First-principles data

We ran r²SCAN on Li2NiO6I (space group R3) and found that its lattice constant a is 4.998 Å and its lattice constant c is 13.14 Å.
When CsInBr₃ (cesium indium bromide) (space group P1̄) is calculated with r²SCAN, the volume is 43.7 Å³ per atom.